third transition state in the aqueous cleavage of the Si-O bond of Si(OSiH3)(OH)F-OSiH3 (a cluster model of SiO2) by water (helped by H3PO4), 3 further explicit waters, etchant at 1 mol/L, associative path; at this point: H transfer; B3LYP-D4/C-PCM; interatomic distance r(Si-O) for the bond to the departing group: 1.855 Å; magnitude of the imaginary wavenumber: 515 1/cm
the second transition state in the aqueous cleavage of the Si-O bond of Si(CH3)3-OSi(OH)3 (a cluster model of a silylated oxide or low-k film) by acetic acid, 3 further explicit waters, etchant at 1 mol/L, associative path; at this point: Si-O breaks and H transfer; B3LYP-D4/C-PCM; interatomic distance r(Si-O) for the bond to the departing group: 2.082 Å; magnitude of the imaginary wavenumber: 161 1/cm